When triclinic Mn16PdCr7O32 in P-1, No. 2 is calculated with HSE06, the mass density is 5.07 g cm⁻³.
We ran r2SCAN on Mg3Ga2S6 in R-3m and found that its mass density is 3.06 g cm⁻³, its energy relative to competing phases is 6 meV per atom and its cohesion energy is 3.89 eV/atom.
We ran the study of a defect (r2SCAN, against HSE06's band edges, with one trapped carrier's self-interaction removed) on Sr incorporated on the La sublattice (Sr_La) in tetragonal La2MgO2Se2 in P-4m2, No. 115 and found that its defect formation energy at mid-gap under the most favorable growth conditions is 0.79 eV.
We ran r2SCAN on hexagonal BiAuO2 in P63/mmc, No. 194 and found that its net magnetic moment μ is 0.0 μB per atom.